The initial uptake of MoCl5 after the inhibitor bis(dimethylamino)dimethylsilane (100 Pa; a full layer wherever it stays) on disordered RuO2 layer on Ru(0001), with 3.8 OH per nm² (a model of ruthenium's native oxide) versus amorphous SiO2 with 4.1 OH per nm² (precursor at 10 Pa) was studied in transition-state theory on optB88-vdW//r²SCAN+rVV10 (no better than guessing on published processes) (remark: r2SCAN+rVV10 missed its lab check on sticking probabilities; first steps on ideal surfaces, not a film's selectivity; one patch of a glass that a learned potential made; the limits are for a further step that takes 1 s or no time; the slab has a lower form; this approach missed its lab check on selectivity; uptake on oxidised Ru is rough), where its lower limit of log10 of the uptake rate on oxidized Ru over that on SiO<sub>2</sub> at 250 °C equals 4.2 and its log10 of the oxidized-Ru/SiO<sub>2</sub> uptake rate ratio, upper limit, at 250 °C equals 6.6.